Calculated properties

Task: estimate the DFT (PBEsol) result for Pd(100).
Answer: d-band centre of top-layer Pd relative to the Fermi level -1.73 eV